Simulation summary

CaLa₂Ni₈Pt [R3̄m, rhombohedral] / r2SCAN meta-GGA / Ca 3d PDOS at EF (states/eV/Ca atom) 0.14 / La 5d PDOS at EF (states/eV/La atom) 0.31 / La 4f PDOS at EF (states/eV/La atom) 0.039 / Ni 3d PDOS at EF (states/eV/Ni atom) 0.61 / Pt 5d PDOS at EF (states/eV/Pt atom) 0.17
ScTlPo2 [R-3m] / r²SCAN+rVV10 / optical dielectric constant (real part, 633 nm) 18 / ε″(633 nm) 8.9